Calculated properties

hydroxylated anatase TiO2 (001) facet with 4.7 singly coordinated OH groups per nm², Hf atom (bonded to 4 Cl, and to 2 O of the surface) of intact adsorbed HfCl4, surface coverage 0.78 nm⁻²
functional: r²SCAN+rVV10
remark: the real surface's full reconstruction is left out
shortest bond length Hf-Cl: 2.34 Å
longest bond length Hf-Cl: 2.52 Å
shortest bond length Hf-O (to the surface): 2.08 Å
longest bond length Hf-O (to the surface): 2.10 Å
height above the adsorbate-free surface's top heavy atom: 0.9 Å